We ran DFT-r2SCAN on In3Ga4 (No. 57) and found that its volumetric mass density is 6.78 g cm⁻³, its E_coh per atom is 2.57 eV/atom and its electronic density of states at the Fermi level N(EF) is 0.38 per eV per atom.

We ran DFT-r2SCAN on Ca4Sn4Te7Se (P4mm) and found that its volumetric mass density is 5.22 g cm⁻³, its formation energy with respect to competing phases is 39 meV/atom and its E_coh per atom is 3.59 eV/atom.

When YAl2 (Fd-3m) is measured, the density is 3.933 g/cm³ (X-ray density). We ran DFT-r2SCAN on YAl2 (No. 191) and found that its volumetric mass density is 3.76 g cm⁻³, its E_coh per atom is 4.31 eV/atom and its electronic density of states at the Fermi level N(EF) is 0.397 per eV per atom.

When Mg2Hg2Te3I2 (No. 164) is calculated with r2SCAN+rVV10, the volumetric mass density is 6.10 g cm⁻³, the formation energy with respect to competing phases is 100 meV/atom and the E_coh per atom is 2.33 eV/atom.